{"formula": "C28H22Cl2CuN6O2S2", "sg": "P-1", "xc": "r2SCAN+rVV10", "effective mass of electrons along the crystallographic a axis [m_0]": 6.3, "conduction-band effective mass 8° off the ac-plane normal [m_0]": 21}